Simulation summary

## SiH2N(CH3)2(a) → SiHN(CH3)2(a) + H(a) on the Si-terminated (110) face of Mo3Si
optB88-vdW//rev-vdW-DF2 results
remark: not checked against measurements
ΔE of reaction with adsorbates at infinite separation: 0.36 eV

## B20 CoSi, Co antisite on the Si site
r²SCAN results
remark: not checked against measurements
relaxation volume: 2.8 Å³
change in total magnetic moment due to the defect: 6.2 μB
slope of the defect formation energy versus biaxial strain in the (001) plane (tensile positive): -54 meV/%
dE_f/dε (uniaxial stress ∥ [100], tensile ε > 0): -19 meV/%

## single Cu atom on S-deficient freestanding monolayer 1T-SnS2, one S atom removed from the top surface, adsorbed state reached from the upper face, periodic substrate layer of 47 atoms
r²SCAN+rVV10 results
E_HOMO vs. vacuum level on the side with the atom: -5.76 eV
energy of the lowest unoccupied state referenced to the atom-side vacuum level: -5.44 eV

## gas-phase unimolecular decomposition of the SiCl2(SH) cation to the SiCl2 cation and neutral SH
ωB97M-V//ωB97X-D3(BJ) results
remark: not checked against measurements
fragmentation energy at 0 K: 4.21 eV

## the reaction Al(CH2CHCH2)(N(CH3)2)* → Al(N(CH3)2)* + CH2CHCH2* on Al/Ir-terminated IrAl(110)
harmonic transition-state theory on optB88-vdW//rev-vdW-DF2 results
remark: the same calculation in rev-vdW-DF2 missed its lab check on barriers
200 °C forward rate constant, log10(k/s⁻¹): 8.5
300 °C forward rate constant, log10(k/s⁻¹): 9.5
400 °C forward rate constant, log10(k/s⁻¹): 10.2
log10(k_rev/s⁻¹) at 300 °C, per site at unit coverages: 5.8

## polar orthorhombic (Pca21) Hf0.5Zr0.5O2 with Sc on 6.25% of the cation sites and compensating vacancies on 1.56% of the O sites, clamped to the polar phase's (001) plane at +2% biaxial strain, in its own lowest orientation, one quasi-random Hf15Zr15Sc2O63 cell
r²SCAN+rVV10 results
ECN(Sc): 6.0
mean bond length around Sc: 2.145 Å
ECN(Hf): 6.6
mean bond length around Hf: 2.137 Å
ECN(Zr): 6.5
mean bond length around Zr: 2.149 Å

## bimolecular gas-phase abstraction step OH + SiH3N(CH3)2 → H2O + SiH2N(CH3)2
transition-state theory with Eckart tunneling on r²SCAN-D4//ωB97X-D3(BJ) results
remark: overstated, as the saddle lies below the reactants
log₁₀ of the rate coefficient in cm³ molecule⁻¹ s⁻¹ at 100 °C in the high-pressure limit: -9.8
log₁₀ of the rate coefficient in cm³ molecule⁻¹ s⁻¹ at 200 °C in the high-pressure limit: -10.3
log₁₀ of the rate coefficient in cm³ molecule⁻¹ s⁻¹ at 300 °C in the high-pressure limit: -10.6
log₁₀ of the rate coefficient in cm³ molecule⁻¹ s⁻¹ at 400 °C in the high-pressure limit: -10.9

## reaction RuF2Cl2(g) + e⁻ → RuFCl2(g) + F⁻(g)
r²SCAN-D4//ωB97X-D3(BJ) results
remark: not checked against measurements; a ground state's spin is unsure
Eth (thermochemical, 0 K): 0.11 eV